Computed values

Compound & Symmetry & Case & Method & Remark & Result \\
\hline
amorphous As2Se3 & - & one HF molecule, at one cell's lowest site, centred 3.04 Å from the nearest atom of the undisturbed glass, closest contact H to Se 2.23 Å & r2SCAN+rVV10 & not checked against measurements; a learned potential made the glass & E$_{sol}$ (vs. free gas, < 0 if bound) -0.54 eV; ΔZPE of dissolution 0.05 eV \\
TiSi2 & Fddd & Cr on Si's site, rich limits set by the pure elements or spontaneous vacancies, ignoring other compounds & optB86b-vdW on r2SCAN geometries & not checked against measurements & solution energy of Cr under Ti-rich conditions, relative to bulk Cr 1.04 eV; solution energy of Cr under Si-rich conditions, relative to bulk Cr 1.87 eV \\
MoC & #187 & Zn-on-Mo substitution (ZnMo), Δμ$_{i}$ ≤ 0 and vacancy E$_{f}$ ≥ 0 as the only bounds on the rich limits, no limits from other compounds & DFT (r2SCAN) & not checked against measurements & solution energy of Zn under Mo-rich conditions, relative to bulk Zn 4.22 eV; solution energy of Zn under C-rich conditions, relative to bulk Zn 3.79 eV \\
IrSi & Pnma & La on Ir's site, rich limits set by the pure elements or spontaneous vacancies, ignoring other compounds & optB86b-vdW on r2SCAN geometries & not checked against measurements & solution energy of La under Ir-rich conditions, relative to bulk La 2.52 eV; solution energy of La under Si-rich conditions, relative to bulk La 1.23 eV \\
an extra Bi atom in amorphous Ru37Ta37N26 & - & relaxed from the largest voids, mean over sites & DFT (r2SCAN) & not checked against measurements; a learned potential made the glass & insertion energy relative to bulk Bi 2.80 eV \\
amorphous HfAl$_{2}$O$_{5}$ with one added Ti atom & - & charge state q = +3, electron chemical potential at midgap, average over the cells' most stable sites & PBEsol on r2SCAN geometries & not checked against measurements; a learned potential made the glass; the glass settled further in some cells & insertion energy relative to bulk Ti -2.25 eV; solution energy referenced to the isolated Ti atom -8.07 eV \\
amorphous WSi$_{2}$ with one added Li atom & - & relaxed from the largest voids, site-averaged & RPBE on r2SCAN geometries & not checked against measurements; a learned potential made the glass & insertion energy relative to bulk Li -0.41 eV \\
HfN & #225 & In interstitial (In$_{i}$) & DFT (r2SCAN) & not checked against measurements; it pushes an atom of N off its site & heat of solution of In from bulk indium 13.03 eV \\
NbC & #225 & Ag-on-C substitution (AgC) & PBEsol on r2SCAN geometries & not checked against measurements; the ideal crystal is unstable in this method & dissolution energy of Ag with bulk Ag and diamond as reference states 4.65 eV \\
IrAl & #221 & Si-on-Ir substitution (SiIr) & PBEsol on r2SCAN geometries & not checked against measurements & heat of solution of silicon (references: bulk Si and bulk Ir) 2.91 eV \\
WC & P-6m2 & Re on W's site & DFT (r2SCAN) & not checked against measurements & heat of solution of rhenium (references: bulk Re and bulk W) 0.07 eV \\
Zr & #194 & substitutional Sc atom (ScZr) & PBEsol on r2SCAN geometries & not checked against measurements & heat of solution of Sc from bulk scandium -0.14 eV \\
RuTi & #221 & Zn-on-Ru substitution (ZnRu) & RPBE on r2SCAN geometries & not checked against measurements & heat of solution of zinc (references: bulk Zn and bulk Ru) 1.36 eV \\
amorphous MgAl2O4 & - & one H2 molecule, at one cell's lowest site, centred 2.45 Å from the nearest atom of the undisturbed glass, closest contact H to O 2.28 Å & rev-vdW-DF2 on r2SCAN+rVV10 geometries & not checked against measurements; a learned potential made the glass & E$_{sol}$ (vs. free gas, < 0 if bound) 0.18 eV \\
TaC & #225 & Rh-on-C substitution (RhC) & optB86b-vdW on r2SCAN geometries & not checked against measurements & dissolution energy of Rh with bulk Rh and diamond as reference states 4.03 eV \\
CuAl$_{2}$ & #140 & Cd-on-Al substitution (CdAl), Δμ$_{i}$ ≤ 0 and vacancy E$_{f}$ ≥ 0 as the only bounds on the rich limits, no limits from other compounds & optB86b-vdW on r2SCAN geometries & not checked against measurements & solution energy of Cd under Cu-rich conditions, relative to bulk Cd 0.46 eV; solution energy of Cd under Al-rich conditions, relative to bulk Cd 0.70 eV \\
TaB2 & P6/mmm & Ca on Ta's site & DFT (r2SCAN) & not checked against measurements; the ideal crystal is unstable in this method & heat of solution of calcium (references: bulk Ca and bulk Ta) 0.29 eV \\
V$_{2}$N & #162 & Be-on-vanadium substitution (Be$_{V}$), Δμ$_{i}$ ≤ 0 and vacancy E$_{f}$ ≥ 0 as the only bounds on the rich limits, no limits from other compounds & RPBE on r2SCAN geometries & not checked against measurements & solution energy of Be under V-rich conditions, relative to bulk Be 1.71 eV; solution energy of Be under N-rich conditions, relative to bulk Be 0.44 eV \\
TaN & P-62m & I trapped at a vacancy of Ta, the lowest of the inequivalent Ta sites, I next to 3 N and 1 Ta, including the vacancy's formation, I taken from I2 gas, removed Ta referred to the pure element & PBEsol on rescaled r2SCAN geometries & not checked against measurements & E$_{sol}$ (no ZPE) 7.23 eV; dissolution energy with r2SCAN zero-point correction 7.25 eV \\
Y$_{2}$O$_{3}$ in the amorphous state & - & one He atom, at the minimum-energy site of one simulation cell, centre 2.46 Å from the closest atom of the guest-free glass, closest contact He···O = 2.59 Å & r2SCAN+rVV10 & not checked against measurements; a learned potential made the glass & E$_{sol}$ (vs. free gas, < 0 if bound) 0.14 eV; ΔZPE of dissolution 0.04 eV \\
amorphous La$_{2}$Hf$_{2}$O$_{7}$ with one added Ru atom & - & charge state q = +1, electron chemical potential at midgap, average over the cells' most stable sites & r2SCAN+rVV10 on r2SCAN geometries & not checked against measurements; a learned potential made the glass; the glass settled further in some cells & insertion energy relative to bulk Ru 2.51 eV; solution energy referenced to the isolated Ru atom -4.16 eV \\
WSi$_{2}$ & #139 & nitrogen trapped by the tungsten vacancy, W vacancy creation plus N insertion beside 4 Si, chemical potentials set by N$_{2}$ gas and pure tungsten & r2SCAN+rVV10 on rescaled r2SCAN geometries & not checked against measurements; vacancy energies converge slowly with the cell's size in this crystal & E$_{sol}$ (no ZPE) 3.72 eV; dissolution energy with r2SCAN zero-point correction 3.74 eV \\
AuAl$_{2}$ & #225 & Ca-on-Al substitution (CaAl) & DFT (r2SCAN) & not checked against measurements; may not be converged with the cell's size & heat of solution of calcium (references: bulk Ca and bulk Al) 0.81 eV \\
RhSi & #62 & Au interstitial (Au$_{i}$) & DFT (r2SCAN) & not checked against measurements; it pushes an atom of Rh off its site & heat of solution of Au from bulk gold 3.90 eV \\